Computed values

Calculations on Mo6AlGe (space group Pm-3) with hybrid DFT (HSE06) (remark: doubtful: it includes the strain energy of another functional's geometry) yield an E$_{mix}$ (ref. Mo$_{3}$Ge and Mo$_{3}$Al, both Pm$\bar{3}$n) of -11.39 meV atom⁻¹.